{"formula": "IrF₃* → IrF₂* + F* on Al/Ir-terminated IrAl(110)", "xc": "rev-vdW-DF2", "remark": "this method missed its lab check; further bonds break past the saddle", "activation energy from the adsorbed reactant [eV]": 0.59}
{"formula": "the reaction SiHN(C(CH3)(NCH3))(CH3)* → Me-amd* + SiH* on Ir(111)", "case": "Me-amd: N,N'-dimethylacetamidinate", "xc": "optB88-vdW//rev-vdW-DF2", "remark": "the same calculation in rev-vdW-DF2 missed its lab check", "activation energy from the adsorbed reactant [eV]": 0.23}
{"formula": "the reaction SiClI2* → SiI2* + Cl* on Ni-terminated δ-Ni2Si(100) (axes b < a < c)", "xc": "rev-vdW-DF2", "remark": "this method missed its lab check; a bond is so stretched that an adsorbate may be little more than its pieces; the barrier may be far too high, as the path may not begin at the reactant's lowest pose", "activation energy from the adsorbed reactant [eV]": 0.62}
{"formula": "reaction Ru(EtCp)(dmpd)* → Ru(cyclo[C(CHCH3)CHCHCHCH])(dmpd)* + H* on Ru(0001) precovered with 0.6 dmpd per nm²", "case": "1.59 nm² cell, dmpd: 2,4-dimethylpentadienyl", "xc": "rev-vdW-DF2", "remark": "this method missed its lab check on clean surfaces' barriers", "activation energy from the adsorbed reactant [eV]": 0.31}
{"formula": "dissociation of BOC(CH₃)(CHC(CH₃)(O))* into acac* and B* on Cu(111)", "case": "acac: acetylacetonate", "xc": "rev-vdW-DF2", "remark": "this method missed its lab check", "activation energy from the adsorbed reactant [eV]": 2.06}
{"formula": "H loss from cyclo[CCCH(O)CHCHCH]* to the surface, giving cyclo[CCCCH(O)CHCH]* + H*, on Mo(321)", "xc": "RPBE//rev-vdW-DF2", "activation energy from the adsorbed reactant [eV]": 1.05}
{"formula": "W(OH)(a) → W(a) + OH(a) on the (112) face of tetragonal WSi₂ terminated by Si", "xc": "RPBE//rev-vdW-DF2", "activation energy from the adsorbed reactant [eV]": 1.95}
{"formula": "decomposition CH₃CH₂CH₂* → CH₃CH₂CH* + H* over Si-terminated PtSi(011), indexed with b < a < c", "xc": "RPBE//rev-vdW-DF2", "remark": "the barrier may be too low, as DFT didn't follow the whole path", "activation energy from the adsorbed reactant [eV]": 1.99}
{"formula": "reaction Ti(N(CH3)2)(NH2)(Cp)* → Ti(NH2)(Cp)* + N(CH3)2* on N/Ti-terminated TiN(100)", "xc": "RPBE//rev-vdW-DF2", "activation energy from the adsorbed reactant [eV]": 1.40}
{"formula": "reaction Ti(cyclo[CCHCHCHCH])* → Ti* + cyclo[CCHCHCHCH]* on Si-terminated C54-TiSi2(111)", "xc": "RPBE//rev-vdW-DF2", "activation energy from the adsorbed reactant [eV]": 1.99}
{"formula": "reaction AlH2(N(CH3)3)* → AlH2* + N(CH3)3* on Al-terminated γ-TiAl(110)", "xc": "RPBE//rev-vdW-DF2", "activation energy from the adsorbed reactant [eV]": 0.47}
{"formula": "the reaction NH* → H* + N* on Ni/Si-terminated NiSi(010) (axes b < a < c)", "xc": "RPBE//rev-vdW-DF2", "activation energy from the adsorbed reactant [eV]": 1.45}